Computed values

Crystal, Space group, Theory, Remark, "Energy of mixing ΔE_mix (reference states: Ge₄SSe₃ and Ge₄STe₃, both in space group Pm) [meV per atom]"
ordered GeS₀.₂₅Te₀.₂₅Se₀.₅, Pm, rVV10, doubtful: the cell and its end members may not have kept one structure, 16.96